DFT results

| crystal | system | method | remark | result |
|---|---|---|---|---|
| bare Co(0001) | surface Co atom (bonded to 9 Co, and to Cl and Hf of the adsorbate; 0.1 Å above the adsorbate-free surface's top heavy atom) beside the adsorbed product of the step HfCl4 → HfCl3* + Cl*, coverage 1.19 per nm² | RPBE ΔSCF on r2SCAN+rVV10 geometries | its lab check passed, but had no case like this; the product may have lower forms; about the mean of a spin-split line | core-level Co 2p3/2 binding-energy shift (relative to the substrate's own line) -0.17 eV |
| bare CoSi2(111), ending in a Si-Co-Si trilayer | surface Co atom (bonded to 7 Si, and to C of the adsorbate; 0.7 Å below the adsorbate-free surface's top heavy atom) beside intact adsorbed CO2, coverage 0.91 per nm² | r2SCAN ΔSCF on r2SCAN+rVV10 geometries | its lab check passed, but had no case like this | core-level Co 2p3/2 binding-energy shift (relative to the substrate's own line) 0.35 eV; initial-state part of the Co 2p3/2 shift (relative to the substrate's own line) 0.36 eV; final-state (screening) part of the Co 2p3/2 shift (relative to the substrate's own line) -0.01 eV |